formula & symmetry & system & theory & remark & result & observed \\
\hline
CeGa6Pd & P4/mmm, #123 & (001) surface plane, a half-occupied layer of Ce termination above Ga & r²SCAN & - & mean in-plane tensile surface stress 2.2 N/m & - \\
LiTa0.625Nb0.375O3 & R3c, #161 & random-alloy phase & r²SCAN & - & formation energy -2.89 eV/atom & - \\
LuNiO3 & Imma, #74 & - & r²SCAN & - & magnetic moment on the nickel atom 0.95 μ_B & LuNiO3 (monoclinic P21/n, P21/c): ordered moment = 0.7 μB (for Ni, smaller-moment Ni site, charge-ordered) \\
Bi2O6S & C2/c, #15 & Va_Bi defect & r2SCAN with HSE06 band edges & - & zero-phonon line for electron capture in charge state +1 2.58 eV; relaxation energy for electron capture in charge state +1 1.68 eV; mean phonon energy ħω for electron capture at q = +1 69 meV; configuration-coordinate crossing-point barrier for electron capture by the +1 charge state 0.12 eV; PL peak position for radiative electron capture by the +1 charge state 0.91 eV; emission FWHM at 300 K for electron capture in charge state +1 0.86 eV & - \\
O4SZn & Cmcm, #63 & (111) surface plane, a half-occupied layer of Zn termination above O, from the bulk band edges & HSE & - & electron affinity 3.27 eV & - \\
Ag2HgSe4Si & I-42m, #121 & (103) surface plane, Se termination above Si, from the bulk band edges & HSE & - & electron affinity 5.03 eV & - \\
Bi3GaS6 & Cmc21 & S on Ga's site & r2SCAN+rVV10 with HSE06 band edges & - & zero-phonon line for electron capture in charge state 0 1.23 eV; relaxation energy for electron capture in charge state 0 0.33 eV; mean phonon energy ħω for electron capture at q = 0 31 meV; S (Huang–Rhys, lower bound) for e⁻ capture at q = 0 10.6; configuration-coordinate crossing-point barrier for electron capture by the 0 charge state 0.62 eV; PL peak position for radiative electron capture by the 0 charge state 0.90 eV & - \\
YMgAlSe4 & Imma & Zr on Y's site & DD-RSH-CAM & - & (0/+) donor level above the valence band 1.60 eV; (0/+) donor level below the conduction band 0.15 eV & - \\
O4TaV & P2_1/c, #14 & (001) surface plane, 2 O termination above TaV & r2SCAN+U & - & outward relaxation of surface O atoms relative to the slab center -0.07 Å & - \\
C6LaN9 & Cmcm, #63 & (001) surface plane, N termination above 2 C & r²SCAN & - & E − E_VBM of occupied surface states 0.21 eV; mean in-plane tensile surface stress 0.3 N/m & - \\
Y3ScO6 & Cmc21 & Cl on O's site, site 8b at 0.16 0.01 0.27 & r2SCAN with HSE06 band edges & further charges may be stable & zero-phonon line (ZPL) for hole capture at q = 0 4.61 eV; structural relaxation energy after a defect of charge 0 captures a hole 0.98 eV; ⟨ħω⟩ (h⁺ capture, initial q = 0) 61 meV; lower-bound estimate of the Huang–Rhys parameter S for hole trapping in charge state 0 16.1; classical barrier ΔE_b for non-radiative hole capture in the 0 charge state 3.37 eV; vertical emission energy for radiative hole capture by the 0 state 3.63 eV & - \\
CaO21P6Ta2 & C2/m, #12 & self-trapped hole (STH) & r²SCAN & - & self-trapping energy E_ST 1.19 eV; E_t − E_v 2.67 eV; lattice distortion energy 1.48 eV & - \\
y-O7Si2Y2 & - & H_i defect, at the defect's most favorable μ limit & r2SCAN with HSE06 band edges & - & E_form (E_F at midgap) 1.42 eV & - \\
Ca3MoO6 & R-3, #148 & Va_Ca[0] defect, under calcium-rich conditions & r²SCAN & - & change in net magnetic moment 0.0 μ_B & - \\
AsK2Mg2P & P4mm, #99 & Va_Mg defect & r2SCAN+rVV10 with HSE06 band edges & - & zero-phonon line for electron capture in charge state -1 1.29 eV & - \\
N3WY & C2/c, #15 & C_N defect, 8f (0.14, 0.5, 0.44) & r2SCAN with HSE06 band edges & further charges may be stable & (-/3+) transition level above the valence band 1.32 eV; (-/3+) transition level below the conduction band 2.05 eV & - \\
SrSeO3 & P21/m & (010) surface, ending in O over SrSeO, from the bulk band edges & r²SCAN & - & electron affinity 2.46 eV & - \\
CoO2Pt delafossite & - & O diffusion via vacancies, path: the easiest that leads in all three directions & r2SCAN+U on a learned potential's paths & - & energy barrier for 3D migration 6.35 eV & - \\
O8SnZr3 & I-42m, #121 & (001) surface plane, 2 O termination above 2 Zr, from the bulk band edges & r²SCAN & - & ionization potential 8.09 eV & - \\
Ga2Te3 & Cc, #9 & Va_Ga defect, at (0, 0.09, 0), Wyckoff 4a & r2SCAN+rVV10 with HSE06 band edges & - & zero-phonon line (ZPL) for hole capture at q = -3 0.71 eV; structural relaxation energy after a defect of charge -3 captures a hole 0.14 eV; ⟨ħω⟩ (h⁺ capture, initial q = -3) 17 meV; lower-bound estimate of the Huang–Rhys parameter S for hole trapping in charge state -3 8.0; classical barrier ΔE_b for non-radiative hole capture in the -3 charge state 0.61 eV; vertical emission energy for radiative hole capture by the -3 state 0.58 eV & - \\
Cu4RbSe3 & P4/mmm, #123 & Va_Cu[0] defect, under copper-rich conditions & r²SCAN & - & ΔE_f 0.22 eV & - \\
Li3BS3 & Pnma & Mg on Li's site, site 4c at 0.0 0.25 0.05 & HSE & further charges may be stable & (0/+) donor level above the valence band 3.38 eV; (0/+) donor level below the conduction band 0.76 eV & - \\
half-Heusler NiSbY & - & Va_Sb defect, at the defect's most favorable μ limit & r2SCAN with HSE06 band edges & - & E_form (E_F at midgap) 2.94 eV & - \\
Cu$_2$GaBS$_4$ & #82 & samarium replacing copper, Wyckoff position 2c at (0, 0.5, 0.25), growth conditions giving the defect its lowest formation energy & r2SCAN with HSE06 band edges & further charges may be stable & formation energy at the VBM for charge state -4 15.60 eV & - \\